Calculated properties

Calculations on SbI3Cl8 (P-1) with PBE+D3 (remark: doubtful) yield a directional harmonic mean hole mass ⟨1/mh*⟩⁻¹ of 3.350 mₑ.
Calculations on Hf2GeSiO8 (I-4m2, No. 119) with DFT-PBE yield a directional harmonic mean hole mass ⟨1/mh*⟩⁻¹ of 2.774 mₑ.